First-principles data

r2SCAN, static, by perturbation theory run on Al2Mg4Te7 (C2, monoclinic) finished: powder d_eff in the static limit = 14.99 pm/V, maximum static nonlinear optical coefficient d over all directions for parallel polarisations = 21.41 pm/V